First-principles data

La$_{8}$PtPd$_{5}$ in #82, neutral La vacancy ($\mathrm{V_{La}}$) (next to 2 Pd and 1 Pt), 28 atoms per supercell / DFT (r2SCAN) / mean density of states in a window of roughly ±0.4 eV centred on E$_{F}$ 0.883 states/eV per atom
TiCo$_{6}$P$_{4}$ in #187, C-on-P substitution ($\mathrm{C_{P}}$) (6-fold site), substituted fraction x = 1/12 / DFT (PBEsol) / mean density of states in a window of roughly ±0.4 eV centred on E$_{F}$ 0.765 states/eV per atom
AlB2-type ScB$_{2}$, Pb-on-Sc substitution ($\mathrm{Pb_{Sc}}$), substituted fraction x = 1/8 / DFT (r2SCAN) / mean density of states in a window of roughly ±0.4 eV centred on E$_{F}$ 0.299 states/eV per atom
La$_{2}$Pt$_{3}$PdSn$_{2}$ in #156, neutral Pd vacancy ($\mathrm{V_{Pd}}$), 32 atoms per supercell / DFT (PBEsol) / mean density of states in a window of roughly ±0.4 eV centred on E$_{F}$ 0.605 states/eV per atom
Ti$_{3}$Ir$_{2}$PdZnIn$_{2}$ in #38 / DFT (LDA) / mean density of states in a window of roughly ±0.4 eV centred on E$_{F}$ 0.657 states/eV per atom
L12 AuCu$_{3}$ in #221, Ga-on-Cu substitution ($\mathrm{Ga_{Cu}}$), substituted fraction x = 1/24 / r2SCAN+rVV10+SOC (remark: doubtful) / mean density of states in a window of roughly ±0.4 eV centred on E$_{F}$ 0.291 states/eV per atom
Ti$_{3}$TaGe$_{2}$Si$_{6}$ in #21, neutral Ge vacancy ($\mathrm{V_{Ge}}$), 24 atoms per supercell / SCAN+rVV10 / mean density of states in a window of roughly ±0.4 eV centred on E$_{F}$ 0.412 states/eV per atom
La$_{4}$MoSeS$_{2}$Te$_{8}$ in #8 / optB88-vdW (remark: doubtful) / mean density of states in a window of roughly ±0.4 eV centred on E$_{F}$ 0.465 states/eV per atom